tetragonal Li2MgO4Zr(100) (I-4m2), 4.2-Å-thick slab by PBEsol => electron affinity 1.49 eV
24H-CdI2 (P3m1), sheet, 2 layers by optB88-vdW => electron affinity 3.99 eV
tetragonal S2Se3Zn5(100) (I-4m2), 4.0-Å-thick slab by PBE+D4 => electron affinity 3.15 eV
wurtzite AlP (P63mc), (10-10) surface, 16.7 Å film by BLYP => electron affinity 3.50 eV
monoclinic AgBiO2(010) (C2/m), 7.1-Å-thick slab by PBEsol => electron affinity 3.20 eV
AlGa3In4Se4Te4, 2D slab by PW91 (remark: doubtful) => electron affinity 4.59 eV
InGaSe2 (P3m1), sheet, 2 layers by PBE+D3(BJ) => electron affinity 4.62 eV
monoclinic SSeSn (P21/m), 2D slab, 2L by LDA => electron affinity 5.54 eV